{"compound": "Mn₂O₃F", "space_group": "Imma", "method": "HSE06", "sizes of the largest moments within atomic spheres (Mn) [μB]": 3.35}
{"compound": "Ca₃Mg₅", "space_group": "Cmmm", "method": "r2SCAN", "bulk modulus [GPa]": 28}
{"compound": "Na₃GaBr₄", "space_group": "Cmmm", "method": "r2SCAN+rVV10", "theoretical least direct gap [eV]": 3.56}
{"compound": "LiAgTeCl₆", "space_group": "P3̄1c", "method": "r2SCAN + SOC", "r2SCAN gap with the coupling [eV]": 2.23}
{"compound": "ErMoO₄Cl", "space_group": "C2/m", "method": "r2SCAN shifted to the HSE06 gap", "refractive index at long wavelengths": 1.96, "electronic permittivity": 3.85, "refractive index at 589 nm": 2.01, "birefringence at long wavelengths": 0.121, "birefringence at 589 nm": 0.133, "Abbe number": 28}
{"compound": "TiMnCo₂", "space_group": "P4/mmm", "method": "r2SCAN", "field gradient Vzz (Ti) [×10²¹ V/m²]": 0.62, "field gradient's asymmetry (Ti)": 0.00, "quadrupole coupling size (Ti) [MHz]": 3.70, "highest NQR line (Ti) [MHz]": 0.792, "field gradient Vzz (Mn) [×10²¹ V/m²]": -0.50, "field gradient's asymmetry (Mn)": 0.00}
{"compound": "Tl₂SmHoS₄", "space_group": "P2/m", "method": "r2SCAN+rVV10", "electron mass (at 7° from the normal to the bc plane) [m_e]": 0.87, "electron mass (along b) [m_e]": 1.1, "electron mass (at 7° from c) [m_e]": 1.1}
{"compound": "C₇H₁₆N₂O₄", "space_group": "P2₁", "method": "r2SCAN+rVV10", "formation energy [eV/atom]": -0.48}
{"compound": "PrYbS3", "space_group": "Cmcm", "method": "r2SCAN", "nearest neighbours (Yb–S) [Å]": 2.62, "nearest neighbours (Pr–S) [Å]": 2.83}
{"compound": "SrLaNiO4", "space_group": "I4mm", "method": "r2SCAN+U", "net magnetic moment [μB/atom]": 0.14}
{"compound": "Y₃CoSn₃", "space_group": "C2/m", "method": "r2SCAN", "elastic constant (C46) [GPa]": 1.2}
{"compound": "SrAgNiF₆", "space_group": "P2₁/c", "method": "r2SCAN+U shifted to the HSE06 gap", "refractive index at long wavelengths": 1.83, "electronic permittivity": 3.34, "refractive index at 589 nm": 2.33, "birefringence at long wavelengths": 0.291, "birefringence at 589 nm": 0.809, "onset of direct absorption at 1 per μm [eV]": 1.85}
{"compound": "Ti₂Pd₉Zn", "space_group": "P4/mmm", "method": "r2SCAN", "field gradient Vzz (Ti) [×10²¹ V/m²]": 0.06, "field gradient's asymmetry (Ti)": 0.00, "quadrupole coupling size (Ti) [MHz]": 0.378, "highest NQR line (Ti) [MHz]": 0.081, "field gradient Vzz (Zn) [×10²¹ V/m²]": 0.78, "field gradient's asymmetry (Zn)": 0.00}
{"compound": "LaCuF6", "space_group": "R-3m", "method": "r2SCAN", "mean electron effective mass [m_e]": 24.00}
{"compound": "Ti₄AlC₂Bi", "space_group": "P6̄m2", "method": "r2SCAN", "formation energy [eV/atom]": -0.66}
{"compound": "Rb₂Cu₂AuBr₆", "space_group": "C2/m", "method": "r2SCAN+rVV10", "permittivity at 633 nm (ε1)": 3.5, "permittivity at 633 nm (ε2)": 1.3}
{"compound": "Mg₅Ag₅Ga₂", "space_group": "C2/m", "method": "r2SCAN", "theoretical band gap [eV]": 0.00}
{"compound": "Ca2Au2Pb", "space_group": "P4/mbm", "method": "r2SCAN", "bulk modulus [GPa]": 55}
{"compound": "CrVO₃", "space_group": "P1̄", "method": "r2SCAN+U", "Curie Weiss temperature [K]": -74}
{"compound": "weberite-type Ag₂NiGaF₇", "method": "r2SCAN+U", "hole mass (along b) [m_e]": 19, "hole mass (along a) [m_e]": 33}
{"compound": "Chevrel phase LuMo₆S₈", "method": "r2SCAN", "reflectance (450 nm) [%]": 39, "reflectance (550 nm) [%]": 47, "reflectance (633 nm) [%]": 47, "reflectance (650 nm) [%]": 46}
{"compound": "TaCrIr₂", "space_group": "P4/mmm", "method": "r2SCAN", "shear modulus [GPa]": 145, "Young's modulus [GPa]": 369, "Poisson ratio": 0.27, "density [g/cm³]": 17.3, "hydrostatic bulk modulus [GPa]": 270, "universal anisotropy index": 0.38}
{"compound": "LaBi₂O₄I", "space_group": "P4/mmm", "method": "r2SCAN", "bulk modulus [GPa]": 66}
{"compound": "Ca₂Pt₄CuGa₃", "space_group": "P4̄m2", "method": "r2SCAN", "volume [Å³/atom]": 18.2}
{"compound": "YFe₄Sb₂", "space_group": "P4₂/mnm", "method": "r2SCAN", "mean Bader basin volume (Y) [Å³]": 16.3, "mean Bader basin volume (Fe) [Å³]": 13.5, "mean Bader basin volume (Sb) [Å³]": 26.9}
{"compound": "MoNi₅", "space_group": "P6̄2m", "method": "r2SCAN", "nearest neighbours (Ni–Ni) [Å]": 2.48, "nearest neighbours (Mo–Ni) [Å]": 2.52}
{"compound": "CaMgTi₂O₆", "space_group": "R3", "method": "r2SCAN", "nearest neighbours (Ti–O) [Å]": 1.86, "nearest neighbours (Mg–O) [Å]": 2.07, "nearest neighbours (Ca–O) [Å]": 2.26}
{"compound": "La₂Ni₄AgSb₃", "space_group": "P4̄m2", "method": "r2SCAN", "states at Fermi level with spin-orbit coupling [per eV per atom]": 0.45}
{"compound": "La₉In₂Ga", "space_group": "P4/mmm", "method": "r2SCAN", "quadrupole coupling size (Ga) [MHz]": 3.62, "highest NQR line (Ga) [MHz]": 1.81}
{"compound": "Li2Mg2(SO4)3", "space_group": "Pbcn", "method": "r2SCAN", "formation energy [eV/atom]": -2.10}
{"compound": "PbMgF₄", "space_group": "Cmc2₁", "method": "r2SCAN", "theoretical least direct gap with spin-orbit coupling [eV]": 5.06}
{"compound": "Sc₃TaRh₄", "space_group": "P4/mmm", "method": "r2SCAN", "wavelength (dip in reflectance) [nm]": 480, "reflectance (dip in reflectance) [%]": 34}